Simulation summary

SevenNet-l3i5 (machine-learned potential) predicts that Li_Si× in In₂Li₂S₆Si [Cc] (44-atom cell, from the pure elements) has a defect formation energy of 2.0 eV. BEEF-vdW gives V_Na× in AsNaSr [F4̄3m] (24-atom cell, from the pure elements) a defect formation energy of 1.8 eV. PET-OMat-S (machine-learned potential) predicts that V_Ge× (next to 2 Co and 4 Fe) in CoFe₅Ge₆ [P2/m] (24-atom cell, from the pure elements) has a defect formation energy of 2.0 eV. BEEF-vdW gives V_Pt× in Al₃Pt₂Y [P3̄m1] (54-atom cell, from the pure elements) (remark: doubtful: it includes the strain energy of another functional's geometry) a defect formation energy of 2.4 eV. MS0 predicts that V_Ca× (4-fold site) in Ca₃Pd₂ [P4/mbm] (30-atom cell, Pd-rich) (remark: doubtful: it includes the strain energy of another functional's geometry) has a defect formation energy of 0.4 eV. HSE06 hybrid DFT gives V_Nb× in Nb₂Si₆W [C222] (36-atom cell, from the pure elements) (remark: doubtful: it includes the strain energy of another functional's geometry) a defect formation energy of 3.9 eV. r2SCAN+D3(BJ) predicts that V_Ga× (site 3 of 6) in AsGa₂N [Pm] (24-atom cell, from the pure elements) has a defect formation energy of 2.0 eV. r2SCAN meta-GGA predicts that Pᵢ× in AlGa₂NP₂ [Cm] (36-atom cell, from the pure elements) (remark: doubtful: it includes the strain energy of another functional's geometry) has a defect formation energy of -1.9 eV.